At the transition-state theory on r²SCAN+rVV10 level, the reaction Hf(NEtMe)4 → C12H31HfN4* + H* (by C-H scission; Hf(NEtMe)4 = tetrakis(ethylmethylamido)hafnium) at a full inhibitor layer of aniline (bound by aniline → C6H6N* + ½ H2; 2.7 per nm²) on W(110) (clean surface) (A = 1.48 nm², P = 10 Pa) (remark: not checked against measurements; a product has no bond to the surface, and might desorb; assumes that the H is carried off; with estimated vibrations) shows a log10 of the net rate per site in s⁻¹ at 150 °C, ignoring competing reactions of -4.5, a log10 of the net rate per site in s⁻¹ at 250 °C, ignoring competing reactions of -5.1 and a log10 of the net rate per site in s⁻¹ at 350 °C, ignoring competing reactions of -5.4.
According to transition-state theory on HSE06-D3(BJ)//r²SCAN+rVV10, methoxo(methyl)bis(methylcyclopentadienyl)hafnium adsorbed on a-SiO2 with 4.1 F/nm² (A = 1.45 nm², P = 10 Pa) (remark: not checked against measurements; one patch of a glass that a learned potential made; the adsorbed molecule has a nearly broken bond; the slab has a lower form) has a log10 θ_eq of the intact molecule at 250 °C, neglecting reactions of -9.9.
At the rev-vdW-DF2//r²SCAN+rVV10 level, the reaction O-[C3H9Si]* + InCp → O-In* + [C3H9Si]C5H5 (InCp = (cyclopentadienyl)indium) at a full inhibitor layer of (dimethylamino)trimethylsilane (bound by SiMe3(NMe2) + H* → SiC3H9* + C2H7N; 2.5 per nm²) on amorphous HfO2 with 6.7 OH per nm² (1.19 nm² cell) (remark: not checked against measurements; a higher saddle may lie on the way; from a constrained structure, not a true saddle; one patch of a glass that a learned potential made) shows a transition-state energy relative to the separated reactants of 2.23 eV and an activation barrier relative to the adsorbed state of 2.76 eV.
At the transition-state theory on r²SCAN+rVV10 level, the reaction NiCp2 → C10H9Ni* + H* (by C-H scission; NiCp2 = bis(cyclopentadienyl)nickel) at a full inhibitor layer of aniline (bound by aniline → C6H6N* + ½ H2; 5.4 per nm²), less one molecule per cell, on Cu(111) (clean surface) (A = 1.48 nm², P = 10 Pa) (remark: not checked against measurements; with estimated vibrations) shows an Arrhenius activation energy E_a with the adsorbed state as initial state, T = 250 °C of 2.77 eV, a lg(A/s⁻¹) for the forward reaction of the adsorbed reactant, T = 250 °C of 13.1, a log10 of the first-order rate constant for reaction of the adsorbed species, in s⁻¹, at 250 °C of -13.5, a log10(k_−1/s⁻¹) for the reverse step at 250 °C of 7.0 and a log10 of the probability of reaction per gas-surface collision at 250 °C of -25.9.
At the transition-state theory on optB88-vdW//r²SCAN+rVV10 level, the reaction CH3S* + H2O → MeSH + OH* at a full inhibitor layer of methanethiol (bound by MeSH → CH3S* + ½ H2; 6.3 per nm²) on Ru(0001) (clean surface) (A = 1.57 nm², P = 10 Pa) (remark: r2SCAN+rVV10 missed its lab check on layers' densities and losses; a higher saddle may lie on the way) shows an Arrhenius activation energy E_a with the adsorbed state as initial state, T = 250 °C of 0.99 eV, a log10 of the first-order rate constant for reaction of the adsorbed species, in s⁻¹, at 250 °C of 2.2, a log10(k_−1/s⁻¹) for the reverse step at 250 °C of 12.7 and a log10 of the probability of reaction per gas-surface collision at 250 °C of -14.0.
At the transition-state theory on optB88-vdW//r²SCAN+rVV10 level, the reaction Ru(EtCp)(NC4H4) → C11H12NRu* + H* (by C-H scission, on the surface's metal atoms; Ru(EtCp)(NC4H4) = (ethylcyclopentadienyl)(pyrrolyl)ruthenium) at a full inhibitor layer of bis(dimethylamino)dimethylsilane (bound by SiMe2(NMe2)2 → SiC4H12N* + C2H6N*; 1.1 per nm²), less one molecule per cell, on bare TiN(100) surface (A = 1.78 nm², P = 10 Pa) (remark: not checked against measurements; its electronic state is in doubt; with estimated vibrations) shows a log10(k_−1/s⁻¹) for the reverse step at 250 °C of -2.0.
According to r²SCAN+rVV10, the reaction C7H18NO3Si* + H* → C7H19NO3Si at a full inhibitor layer of (3-aminopropyl)triethoxysilane (bound by APTES + H* → SiC7H18NO2* + C2H6O; 0.9 per nm²) on amorphous Al2O3 surface bearing 7.2 OH groups per nm² (in-plane cell area 1.11 nm²) (remark: this method missed its lab check on layers' densities and losses; one patch of a glass that a learned potential made; the slab has a lower form) has an activation energy E_a of 0.80 eV, a highest energy barrier from a minimum lying on the path itself of 0.90 eV, a reaction energy to the adsorbed products of 0.70 eV, a reaction energy after desorption of the gaseous product of 2.69 eV and a product desorption energy of 1.99 eV.